Simulation summary

Within HSE06 hybrid DFT, the W<sub>Hf</sub> defect in hafnia [#29] (net spin 0 μB at charge -4 and 1 μB at charge -5) (remark: one charge is never the lowest (negative U); an unsure charge correction; such values missed their lab check) is found to have a PL FWHM (0 K, hole capture, initial charge -5) of 0.49 eV.

A C atom (bonded to H and 2 C, and to 2 W of the surface; one of 2 alike) of intact adsorbed aniline on bare W(110) (coverage 0.88 per nm²) was studied in RPBE ΔSCF on r²SCAN+rVV10 geometries (remark: not checked against measurements), where its core-level C 1s binding-energy shift (relative to C bonded to H and 2 C in gaseous aniline, C-C 1.39 Å, the higher in binding energy of 2 such, after adding the adsorbate-free surface's work function) equals -0.69 eV.

Within rev-vdW-DF2, an ordered monolayer of the amine C10H6F17N (R-NH2 → RNH2*, R = 1H,1H,2H,2H-perfluorodecyl) on pristine AlN(10-10) (3.24 molecules per nm², 1 per cell) (remark: not checked against measurements; protons moved, so the layer isn't quite the equation's product) is found to have a grafting energy per molecule from the vapour onto the ungrafted surface (favourable when negative) of -3.25 eV and a reaction energy per unit area relative to the uncoated surface and gas-phase molecules (negative = favorable) of -10.5 eV/nm².

the prereaction complex for gas-phase formation of Ti(NH<sub>2</sub>)<sub>2</sub>F<sub>2</sub> and HF from Ti(NH<sub>2</sub>)F<sub>3</sub> and NH<sub>3</sub> by protonolysis (singlet) was studied in PBE0-D3(BJ)//ωB97X-D3(BJ) (remark: not checked against measurements), where its H − H(separated reactants) at 298 K equals -60.7 kJ mol⁻¹.

Mg on Ga's site with added H near the interface of Al2O3 on GaN(0001) (6.2 Å into the GaN from interface 1, the Ga face, (0001), of GaN against Al2O3) was studied in r2SCAN meta-GGA (remark: one site in one model; not checked against measurements), where its binding energy (BE) relative to gas-phase atomic H (E<sub>F</sub> − E<sub>VBM</sub> = 0 in GaN, positive means bound) equals 3.34 eV, its E<sub>b</sub> vs. free H atom (E<sub>F</sub> = E<sub>v</sub> + E<sub>g</sub>/2 in GaN, > 0 if bound) equals 2.16 eV and its E<sub>bind</sub>(H) (isolated-atom reference, exothermic positive, E<sub>F</sub> = E<sub>CBM</sub> of GaN) equals 0.98 eV.

V<sub>Mo</sub>–H<sub>i</sub> in molybdenite (molybdenum disulphide) [#194] (2H polytype, at the measured lattice, charge -3, Cs symmetry, local vibrational mode: the 2nd highest of 3, a bend or wag of H across its bond to S) was studied in r2SCAN meta-GGA (remark: the structure may be metastable in r2SCAN), where its fractional contribution of the defect's hydrogen atom to the kinetic energy of the mode equals 0.96, its fraction of the mode's kinetic energy on one S atom 1.35 Å from the defect H atom equals 0.03 and its vibration angle of the defect's H atom with respect to the c-axis equals 47 °.

Within LC-ωPBE-D3(BJ)/SMD//B3LYP-D4, the aqueous cleavage of the Si-O bond of Si(OH)3-OH by water (helped by H2PO4⁻) (3 further explicit waters, etchant at 1 mol/L, associative path) (remark: this method missed its lab check) is found to have a relative Gibbs energy of the pre-reactive complex (25 °C, separated reactants as zero) of 0.3 kJ mol⁻¹, a G<sub>rel</sub> of the 1st intermediate (adduct, T = 25 °C, referenced to separated reactants) of 56.7 kJ mol⁻¹, a free energy of the hydrogen-transfer transition state TS2 with respect to the isolated reactants at 25 °C of 56.8 kJ mol⁻¹, a relative free energy at 25 °C of the adduct formed as the second intermediate, with the sum of the isolated reactants set to zero of 48.3 kJ mol⁻¹, a Gibbs free energy change from the isolated reactants to transition state 3 (silicon–oxygen bond scission) at 25 °C of 57.9 kJ mol⁻¹ and a G(product complex) − G(separated reactants) at 25 °C of 11.5 kJ mol⁻¹.

Y<sub>Zr</sub>–V<sub>O</sub> in monoclinic zirconium dioxide [#14] (charge 0, spin 1/2, on the O site with 3 Zr at a mean 2.09 Å, about C1 symmetry, nucleus: O with 3 Zr at 2.05 to 2.20 Å, 3.77 Å from the atom with the most spin) was studied in HSE06 hybrid DFT, where its isotropic hyperfine interaction with the oxygen-17 nucleus equals -5.35 MHz, its axial component of the ¹⁷O hyperfine tensor, (A∥ − A<sub>iso</sub>)/2 equals -1.41 MHz, its ¹⁷O C<sub>Q</sub> equals 1.04 MHz, its quadrupolar asymmetry parameter η<sub>Q</sub> equals 0.87, its net spin within the atom's Voronoi cell equals 0.035 electrons and its s contribution to the site's PAW-sphere spin magnetisation equals 0.001 electrons.

Within DFT (PBEsol), the band of the symmetric C-H stretch of CH3 bonded to C (2 modes per cell) at the reacting site before the step O-SiH2(NEt2)* + H2O → O-SiH2(OH)* + HNEt2 (earlier: SiH2(NEt2)2 binds at O-H and loses NEt2 as HNEt2) on a-InGaZnO<sub>4</sub> with 6.9 surface OH sites per nm² (1.2 nm² cell) (remark: one small patch, and a learned potential made the glass) is found to have a d<sub>avg</sub> of the bonds involved in the stretching mode of 1.103 Å.

An O atom (bonded to 3 Ga; 2.61 Å from the defect) at interstitial H (charge +1; as a hydroxyl; nearest metals Ga at 2.5 Å, Ga at 2.7 Å, Ga at 2.7 Å, In at 2.7 Å and Ga at 3.3 Å) in In-Ga-O in the amorphous phase (In:Ga at. ratio 1:2) was studied in r2SCAN meta-GGA (remark: not checked against measurements; a learned potential made the glass; without the cell's charged background, about 0.2 eV higher per unit of positive charge; with the core hole its sign may differ), where its initial-state O 1s core-level binding energy shift relative to the O average in the defect-free film equals -0.36 eV and its O 1s BE shift (initial state only, same atom, defective minus pristine) equals 0.10 eV.

Be on Ga's site next to interstitial H in β-Ga2O3 [C2/m] (charge +1, spin 1/2, on the Ga site with 4 O at a mean 1.84 Å, about C1 symmetry, nucleus: Ga with 4 O at 1.81 to 1.93 Å, 1.93 Å from the atom with the most spin) was studied in DD-PBE0 on HSE06 geometries, where its ⁶⁹Ga quadrupole coupling constant equals 31.1 MHz and its net spin within the atom's Voronoi cell equals -0.007 electrons.

Within one-shot HSE06 on r²SCAN+rVV10 orbitals and geometries, a vacuum-separated ZrO<sub>2</sub> (111) slab containing 6 cation layers and constructed from the monoclinic structure (space group P21/c) (bare, doped with 2 Gd for Zr and 1 O vacancy per 49 Å² cell, dopants in the outermost cation layer) (remark: not checked against measurements) is found to have a solution energy relative to bixbyite Gd<sub>2</sub>O<sub>3</sub> and monoclinic ZrO<sub>2</sub> of -0.297 eV per Gd.

Within rev-vdW-DF2//r²SCAN+rVV10, the reaction Ca(Me2amd)2* → Ca vacancy + Ca(Me2amd)2(g) (Me2amd = N,N'-dimethylacetamidinate) at a top Ca atom (originally bonded to 7 F) on CaF2(111) (1.52 nm² cell) (remark: not checked against measurements; a state may be metastable) is found to have an etch product desorption energy of 4.05 eV.

Nickel interstitial migration in zinc(II) oxide (path: the lowest for long-range travel within one plane, charge +2) was studied in DFT (PBEsol) (remark: a rival form or path lies close; the supercell may bias an open shell's anisotropy; a doubtful electronic state; not checked against measurements), where its lowest eigenvalue of the saddle-point elastic dipole tensor relative to the orientation-averaged ground state (positive for lattice expansion) equals 2.7 eV, its intermediate principal component of the activation elastic dipole, saddle point minus orientation-averaged ground state (positive if it expands the crystal) equals 4.9 eV and its largest principal value of the saddle-point elastic dipole tensor relative to the orientationally averaged ground-state dipole tensor (positive for lattice expansion) equals 6.4 eV.

Within RPBE//rev-vdW-DF2, CH<sub>2</sub>OH on acac-precovered Ir(111) (1.9 acac/nm²) (1.61 nm² cell, acac: acetylacetonate) (remark: the same calculation in rev-vdW-DF2 missed its lab check on clean surfaces) is found to have a formation energy (gas-phase references: CH<sub>4</sub>, H<sub>2</sub>O, H<sub>2</sub>) of 1.64 eV.

a 6-atom Mo cluster on bare β-Si<sub>3</sub>N<sub>4</sub>(0001) (lowest form found, unreacted with the surface) was studied in rev-vdW-DF2 (remark: the same calculation in r2SCAN+rVV10 missed its lab check; an atom lies within the surface; includes a change of depth between the clusters; a cluster reacted with the surface in this method; the surface is metastable, as it has a lower form; the flat form isn't level), where its reaction energy for dissociation into adsorbed fragments of 4 and 2 atoms equals -1.67 eV.

Cu_In at the P core of the perfect 60° dislocation in indium(III) phosphide [#216] (Burgers vector 1/2⟨110⟩, line along ⟨110⟩, glide plane (111), core structure: glide set, with a 5/7 ring and a single period, one defect per 16.7 Å of line) was studied in HSE06 on r²SCAN geometries (remark: the same calculation in r2SCAN missed its lab check in Si; the core shifts or is rebuilt, so it depends on the defects' spacing; includes the potential of a charged line, which depends on the cell), where its defect–dislocation interaction energy, attraction counted as positive, Fermi energy 0.81 eV above the valence band edge equals 1.82 eV and its defect–dislocation interaction energy, attraction counted as positive, Fermi energy 1.2 eV above the valence band edge equals 0.49 eV.

Within harmonic transition-state theory on rev-vdW-DF2, the reaction N2H4* → NH2NH* + H* on Mo(321) precovered with 2.4 (Cp) per nm² (1.67 nm² cell) (remark: this method missed its lab check on clean surfaces' barriers; the layer has a lower arrangement that the search missed) is found to have a log10 of the rate constant of the forward reaction in s⁻¹ at 200 °C of 10.4, a log10 of the rate constant of the forward reaction in s⁻¹ at 300 °C of 10.8, a log10 of the rate constant of the forward reaction in s⁻¹ at 400 °C of 11.2 and a log10 k<sub>b</sub> (s⁻¹ per site, unit coverages) at 300 °C of 2.1.

A Zn atom (with a share of the trapped electrons; neighbours O at 1.94, 1.98 and 2.02 Å; nearest metal Zn at 2.42 Å; 2.9 Å from the defect) at an O vacancy holding one H (charge -1; as H on metal; the missing O was bonded to 3 In and 2 Zn; nearest metals In at 1.8 Å, Zn at 2.1 Å, In at 2.3 Å, In at 2.8 Å and Zn at 2.9 Å) in In-Zn-O in the amorphous phase (In:Zn at. ratio 1:2) was studied in r²SCAN ΔSCF (remark: not checked against measurements; a learned potential made the glass; it may ionize in a larger cell; metals trap two of the electrons, and in HSE06 such forms are almost never as stable as charge +1; without the cell's charged background, about 0.2 eV higher per unit of positive charge), where its Zn 2p core-level binding energy shift relative to the Zn average in the defect-free film equals -0.06 eV.

Ga migration by the interstitial mechanism in NbB2 [P6/mmm] was studied in r2SCAN meta-GGA, where its μ(Ga) in the lowest-energy state equals 0 Bohr magnetons, its relaxation volume Ω<sub>rel</sub> of the lowest-energy state equals 21.3 Å^3 and its nearest gallium-boron separation in the lowest-energy state equals 1.99 Å.

the reaction Al(CH3CH(CH2)CH3)(Me-amd)* → Al(CH3CH(CH2)CH3)* + Me-amd* on Al/Cu-terminated η2-CuAl(001) (axes b < c < a) (Me-amd: N,N'-dimethylacetamidinate) was studied in rev-vdW-DF2 (remark: a much lower path may exist), where its d(Al–N) at the transition state for the bond being cleaved equals 2.63 Å, its ν‡ (magnitude of the imaginary frequency, fixed slab) equals 56 cm^-1, its net QTAIM charge on the adsorbate in the transition state equals -0.41 e and its change in forward activation energy on including zero-point energy equals 0.00 eV.

a Ga vacancy near the SiO<sub>2</sub> interface on both polar faces of GaN (0.6 Å into the GaN from interface 1, the Ga face, (0001), of GaN against SiO2, at a site bonded to 3 N + 1 O) was studied in HSE06 hybrid DFT (remark: one site in one model; a metastable level; a nearby site is lower; a lower state of another sort isn't counted; includes a wider rearrangement of the stack; the carrier is trapped on other atoms nearby; this method missed its lab check), where its thermodynamic charge-state transition energy (0/-1) from the valence band top of GaN equals 2.95 eV, its (0/-1) charge transition level below the CBM of GaN equals 0.27 eV, its defect level (0/-1) above E<sub>V</sub> of a-SiO<sub>2</sub> equals 3.98 eV and its CTL (0/-1) depth below the a-SiO<sub>2</sub> CBM equals 3.49 eV.

An I atom (in HfI3; bonded to Hf, and to Si of the surface; one of 2 alike) of reacted HfI4 (split into HfI3 (on Co and Si) and I (on Co and Si)) on bare CoSi<sub>2</sub>(111) slab whose topmost trilayer is Si–Co–Si (coverage 0.91 per nm²) was studied in r²SCAN+rVV10 (remark: other products may be lower), where its I-Hf bond distance equals 2.88 Å, its adsorbate–surface I–Si bond length equals 2.75 Å and its height above the topmost non-hydrogen atom of the adsorbate-free surface equals 2.7 Å.

threefold-coordinated Si with back bonds to one Ge, one O and one Si near the interface of HfO<sub>2</sub>/SiO<sub>2</sub> on Si-strained Si<sub>0.5</sub>Ge<sub>0.5</sub>(001) (0.7 Å into the Si0.5Ge0.5 from interface 1, the upper (001) face of Si0.5Ge0.5 against SiO2, total charge 0, reaction: Si• + HCl → Si-Cl + H) was studied in RPBE (remark: one path at one site in one model; not checked against measurements), where its reaction energy from isolated reactants to isolated products equals 1.31 eV.

Within optB86b-vdW, a 0°-aligned CdCl<sub>2</sub>-on-GaSe heterobilayer in the AbbA CaB registry (sites lettered from the bottom, anions in capitals, strained to a common lattice) (remark: not checked against measurements) is found to have a VBM relative to the vacuum level above of -5.892 eV and a conduction band edge with respect to the vacuum level above the slab of -4.250 eV.

the TS of the protolysis Ti(CH<sub>3</sub>)Cl<sub>3</sub>(g) + HN(CH<sub>3</sub>)<sub>2</sub>(g) → Ti(N(CH<sub>3</sub>)<sub>2</sub>)(CH<sub>3</sub>)Cl<sub>2</sub>(g) + HCl(g) (singlet path) was studied in ωB97X-D3(BJ), where its modulus of the imaginary frequency ω‡ equals 509 cm^-1 and its net Hirshfeld charge on the first reactant moiety equals -0.17 e.

An O atom (neighbours Ga at 1.83 Å (which has 4 O), Zn at 1.92 Å (4 O), In at 2.09 Å (6 O)) in a-In–Ga–Zn–O with cation ratio In:Ga:Zn = 1:1:4 (defect-free, quenched sample 6, 1 eV broadening, energy scale calibrated to ZnO's measured peak) was studied in r²SCAN with a full core hole (remark: such values missed their lab check; a learned potential made the glass), where its X-ray absorption onset E<sub>onset</sub> at the O K edge (0.25 Mb criterion) equals 532.27 eV, its center of gravity of the O K-edge absorption from 528 to 548 eV equals 538.37 eV, its 1st peak energy in O K-XANES (of 3 peaks) equals 534.1 eV, its O K-edge XAS peak position (peak 2 of 3) equals 536.0 eV and its O K-edge absorption peak energy (3rd of 3 peaks) equals 540.0 eV.

Within HSE06 hybrid DFT, the Pd<sub>i</sub> defect in Y<sub>3</sub>Al<sub>5</sub>O<sub>12</sub> garnet is found to have a nearest-neighbour distance d<sub>NN</sub> of Pd (neighbour: O), charge +4 of 1.95 Å, a nearest-neighbour distance d<sub>NN</sub> of Pd (neighbour: O), charge +3 of 1.89 Å, a nearest-neighbour distance d<sub>NN</sub> of Pd (neighbour: O), charge +2 of 1.90 Å, a nearest-neighbour distance d<sub>NN</sub> of Pd (neighbour: O), charge +1 of 1.95 Å and a nearest-neighbour distance d<sub>NN</sub> of Pd (neighbour: O), charge 0 of 1.97 Å.

Within r2SCAN meta-GGA, the 36 Ga atoms in Ga-Zn-O in the amorphous phase (Ga:Zn at. ratio 1:1) (defect-free, quenched sample 7) (remark: not checked against measurements; a learned potential made the glass) is found to have an rms deviation of per-atom initial-state Ga 1s shifts from their mean of 0.20 eV, a lowest initial-state Ga 1s core-level shift (CLS) with respect to the mean binding energy of -0.43 eV and a ΔBE_max(Ga 1s) (initial-state approximation, referenced to the site average) of 0.52 eV.

The Co<sub>Hf</sub> defect in hafnium orthosilicate [#141] (net spin 5 μB at charge 0 and 4 μB at charge -1) was studied in HSE06 hybrid DFT (remark: such energies were too low in their lab check), where its vertical emission energy for radiative electron capture at charge state 0 equals 5.09 eV, its vertical optical transition energy for electron ionization at q = -1 equals 7.20 eV and its vertical excitation energy from the VBM to the defect level, initial charge state 0 equals 2.16 eV.

Within HSE06 hybrid DFT, wurtzite ZnO with Ce on 4.17% of the cation sites and compensating vacancies on 4.17% of the cation sites (stress-free, one quasi-random Zn44Ce2O48 cell) (remark: not checked against measurements) is found to have a √(C<sub>33</sub>^D/ρ) of 6.20 km/s.

H⁺ release from aqueous [Ce(C<sub>2</sub>H<sub>3</sub>O<sub>2</sub>)<sub>2</sub>(H<sub>2</sub>O)<sub>6</sub>]⁺ yielding dissolved [Ce(C<sub>2</sub>H<sub>3</sub>O<sub>2</sub>)<sub>2</sub>(OH)(H<sub>2</sub>O)<sub>3</sub>] plus 2 H<sub>2</sub>O (ligand, in any protonation state: acetate) was studied in PBE0-D3(BJ)/SMD//B3LYP-D4 with no outer waters and a literature proton hydration energy (remark: the same calculation in ωB97M-V/SMD missed its lab check; the method's mean absolute error on like measurements is 4.1 log units), where its dissociation constant (pKa, 25 °C) equals 11.2.